Computed values

Task: estimate the PBE result for cubic PtPdSi (space group F-43m, No. 216).
Answer: density of states within about 0.2 eV of the Fermi energy 0.578 states/eV per atom and average electron speed at the Fermi level 7.368 10⁵ m/s